1. omega-phase Ti(11-20) surface, 6.8 Å thick film: DFT (PBEsol) density of states within about 0.2 eV of the Fermi energy 1.892 states/eV per atom
2. ordered PtGe0.5Si0.5, (001) film, ~7 Å thick, indexed on the ordered crystal's axes, outermost Ge replaced by Pb: optB88-vdW density of states within about 0.2 eV of the Fermi energy 0.396 states/eV per atom
3. fluorite-type CoSi2(111) surface in Fm-3m, #225, 12.4 Å thick film: DFT (PBEsol) density of states within about 0.2 eV of the Fermi energy 0.532 states/eV per atom
4. β-Pt2Si: DFT-LDA density of states within about 0.2 eV of the Fermi energy 0.203 states/eV per atom
5. L10 CuNi(101) surface, 6.0 Å thick film: DFT (PBE) (remark: doubtful) density of states within about 0.2 eV of the Fermi energy 1.307 states/eV per atom
6. Pt2YZr in Amm2, #38: PW91 density of states within about 0.2 eV of the Fermi energy 0.678 states/eV per atom, mean Fermi speed 3.996 10⁵ m/s
7. AuInPdPt(110) surface in Pmm2, #25, 7.1 Å thick film: DFT (PBEsol) density of states within about 0.2 eV of the Fermi energy 0.350 states/eV per atom
8. Cl3V in R-3, #148, sheet, 1L: DFT-LDA density of states within about 0.2 eV of the Fermi energy 0.993 states/eV per atom, near-EF spin polarization 100 %, largest local spin magnetic moment μ_spin 1.807 Bohr magnetons
9. KIn4 in I4/mmm, (100) surface, 9.9 Å film: r²SCAN+D3(BJ) density of states within about 0.2 eV of the Fermi energy 0.527 states/eV per atom
10. CrPTi(10-10) surface in P-62m, #189, 16.5 Å thick film: DFT-LDA (remark: doubtful) density of states within about 0.2 eV of the Fermi energy 0.683 states/eV per atom
11. ordered Cs0.5Rb0.5 in Pm-3m, #221: DFT-LDA density of states within about 0.2 eV of the Fermi energy 0.803 states/eV per atom, mean Fermi speed 5.551 10⁵ m/s
12. Ag2CuSn(010) surface in P2_1/m, #11, 4.6 Å thick film: DFT (PBEsol) density of states within about 0.2 eV of the Fermi energy 0.515 states/eV per atom
13. ScSbSeTe2 in R3m: rev-vdW-DF2 (remark: doubtful) density of states within about 0.2 eV of the Fermi energy 0.017 states/eV per atom
14. Ga6TiW(010) surface in C2/m, #12, 9.5 Å thick film: DFT (PBE) density of states within about 0.2 eV of the Fermi energy 0.585 states/eV per atom
15. AgAl in P-6m2, #187: LDA (VWN) density of states within about 0.2 eV of the Fermi energy 0.264 states/eV per atom, mean Fermi speed 9.808 10⁵ m/s
16. Cu, (110) film, about 11 Å thick, with Sb for the outermost Cu: DFT (r2SCAN) density of states within about 0.2 eV of the Fermi energy 0.289 states/eV per atom